DFT results

| Crystal | Space group | Functional | Result |
|---|---|---|---|
| Sm₂ZnAl | Cmmm | DFT-r2SCAN | density of states within about 0.4 eV of the Fermi level 1.818 states/eV per atom; spin polarisation near the Fermi level 68.05 %; largest spin moment on one atom 5.374 μB |
| Ti6Mo2Cu3Ni | I4mm | r2SCAN+rVV10 | density of states within about 0.4 eV of the Fermi level 1.054 states/eV per atom |
| rock-salt VC | Fm-3m | DFT-r2SCAN | density of states within about 0.4 eV of the Fermi level 0.544 states/eV per atom; highest zone-centre vibration of the computed cell 646.8 cm⁻¹ |
| Ba₂MgInZn₂Ga₄ | C222 | DFT-r2SCAN | density of states within about 0.4 eV of the Fermi level 0.370 states/eV per atom; highest zone-centre vibration of the computed cell 241.6 cm⁻¹; energy of mixing from BaMgZnGa2 and BaInZnGa2 in the I-4m2 structure -12.33 meV/atom |